First-principles data

formula	symmetry	method	formation energy [eV/atom]
Ca2ScNbO6	Fm-3m, no. 225	N12	-2.96
Ga2GeS	I-42d	hybrid DFT (HSE06)	-0.36